According to PET-MAD, by classical dynamics at 300 K, YNiC (space group P4_2/mmc, No. 131) (temperature: 1200) has an α_L(300 K) from MD with a universal MLIP of 7.0 ×10⁻⁶ K⁻¹.
At the HSE level, CsSCN (space group Pnma, No. 62) shows a calculated direct gap E_g^dir of 5.52 eV.
According to HSE06+D3, C6H4O4N4 (space group P-1) has a magnetic moment of 0.00 μB/atom.
According to r²SCAN, Li2Al5Sn (space group P4/mmm, No. 123) has a formation energy per atom of -0.09 eV atom⁻¹.